Simulation summary

| Crystal | Symmetry | Method | V/N [A^3/atom] |
|---|---|---|---|
| triclinic Pm6NiBr10 | P-1 | r2SCAN+rVV10 | 32.4 |
| monoclinic SrAs2 | P21/m | r2SCAN+rVV10 | 25.5 |
| tetragonal HfNbRu2 | P4/mmm | DFT-r2SCAN | 16.3 |
| monoclinic Y6ZnSe2S3 | C2/m | DFT-r2SCAN | 22.8 |
| rhombohedral LaNiRh2Ga4 | R-3m | DFT-r2SCAN | 17.0 |
| tetragonal LiCdPdF6 | P42nm | DFT-r2SCAN | 12.8 |
| cubic NbVWRu | F-43m | DFT-r2SCAN | 15.1 |
| monoclinic Y3Pt7Si4 | C2/m | DFT-r2SCAN | 17.0 |